DFT results

Cu2NaAsS4 [I-42m, tetragonal], (103) surface
functional: r²SCAN+rVV10
surface energy γ: 0.49 J/m2

VCuLi2S4 [I-42m, tetragonal], (213) surface
functional: r2SCAN
surface energy γ: 0.35 J/m2

YBaS2 [R-3m, rhombohedral], (0001) surface
functional: PBEsol
surface energy γ: 0.91 J/m2

ZnCdCu4Ge2O8 [P2/c, monoclinic], (010) surface
functional: r2SCAN
surface energy γ: 0.73 J/m2

InCuCo2Hf3Sb2 [Imm2, orthorhombic], (100) surface, NM calculation
functional: r2SCAN
surface energy γ: 1.90 J/m2

Sc2CuLiSe4 [P21/m, monoclinic], (101) surface
functional: r2SCAN
surface energy γ: 0.40 J/m2

CsK7 [Fm-3m], (111) surface
functional: r2SCAN
surface energy γ: 0.10 J/m2

Mn5As4 [P-43m], (100) surface
functional: r2SCAN
surface energy γ: 0.62 J/m2

SnAg3Ge4P6 [I-42m, tetragonal], (001) surface
functional: r2SCAN
surface energy γ: 0.82 J/m2

Ga18GdB5N24 [P1, triclinic], (012) surface
functional: r2SCAN
remark: may be polar
surface energy γ: 1.51 J/m2

YB3O6 (yttrium metaborate) [C2/c, monoclinic], (100) surface
functional: r²SCAN+rVV10
surface energy γ: 0.49 J/m2

Pd2Ba3 [C2/m, monoclinic], (20-3) surface
functional: r2SCAN
surface energy γ: 0.33 J/m2

Ga6PtRb [P4/mmm, tetragonal], (100) surface
functional: r2SCAN
surface energy γ: 0.62 J/m2

Al4InN5 [P21, monoclinic], (10-1) surface
functional: r2SCAN
surface energy γ: 2.20 J/m2

MoTa6TiP8 [Cmm2, orthorhombic], (023) surface
functional: PBEsol
surface energy γ: 2.57 J/m2

ZrGe8Si3Se24 [P1, triclinic], (010) surface
functional: r²SCAN+rVV10
surface energy γ: 0.54 J/m2

BaAu2Te2 [Fmmm], (113) surface
functional: r²SCAN+rVV10
surface energy γ: 0.33 J/m2

CuAu-ordered Ga2SbAs, (112) surface
functional: r²SCAN+rVV10
surface energy γ: 0.71 J/m2

Y4Ge3 [I-43d, cubic], (332) surface
functional: r2SCAN
surface energy γ: 1.37 J/m2

GaHf3Ge4Te [I-4m2, tetragonal], (001) surface
functional: r²SCAN+rVV10
surface energy γ: 0.28 J/m2

HfAu2 [I4/mmm], (211) surface
functional: r2SCAN
surface energy γ: 1.57 J/m2

Lu2Sr3Si3O12 [Ia-3d, cubic], (110) surface
functional: r²SCAN+rVV10
surface energy γ: 2.23 J/m2

Mn3(AsO4)2 (manganese(II) arsenate) [P4332, cubic], (110) surface
functional: r²SCAN+U
remark: may be polar
surface energy γ: 0.77 J/m2

In2PtPdBa [P4/nmm, tetragonal], (101) surface
functional: r2SCAN
surface energy γ: 0.84 J/m2

HfSe [I41md, tetragonal], (110) surface
functional: r²SCAN+rVV10
surface energy γ: 1.71 J/m2

SnPbPt2Ti2 [P-4m2, tetragonal], (100) surface
functional: r²SCAN+rVV10
remark: may be polar
surface energy γ: 1.92 J/m2

SnNaKS3 [Pnma, orthorhombic], (001) surface
functional: r2SCAN
surface energy γ: 0.22 J/m2

Sb7Te [P3m1, trigonal], (10-11) surface
functional: LDA
surface energy γ: 0.34 J/m2

Nb22S36F7 [Cm, monoclinic], (001) surface
functional: r²SCAN+rVV10
surface energy γ: 0.04 J/m2

LiHTeO4 [Pc, monoclinic], (001) surface
functional: r²SCAN+D4
surface energy γ: 0.81 J/m2

Ti2InN [P63/mmc], (10-11) surface
functional: r2SCAN
surface energy γ: 1.66 J/m2

Zn7Hg8GdPSe8S7 [R3m, rhombohedral], (11-23) surface
functional: r²SCAN+rVV10
surface energy γ: 0.53 J/m2